DFT results

baddeleyite-type hafnium dioxide, Mn replacing Hf, charge -1, spin 2, about C1 symmetry, nucleus: O with 1 Mn at 1.93 Å and 2 Hf at 2.04 to 2.05 Å, 1.93 Å from the atom with the most spin by HSE06 => p-projected spin magnetization within the atom's PAW sphere -0.030 electrons
Si(110) with a single hydrogen atom chemisorbed on each first-layer silicon atom, etch step (*Si)(*SiH)2Si(OH) + H2O(g) + H2O(g) → (*Si)(*SiH)Si(OH)2 + *SiH2 + H2O(g) (H2O breaking the Si-Si chain bond, with a second H2O as the proton's relay), 1.25 nm² surface cell by transition-state theory on HSE06-D3(BJ)//r²SCAN+rVV10 with a ωB97M-V cluster correction (remark: r2SCAN+rVV10 missed its lab check on barriers; a lower path may exist) => log10 of the elementary-step rate constant in s⁻¹ from the adsorbed state at T = 25 °C -29.2, log10 of the elementary-step rate constant in s⁻¹ from the adsorbed state at T = 250 °C -12.0, log10 of the elementary-step rate constant in s⁻¹ from the adsorbed state at T = 600 °C -2.9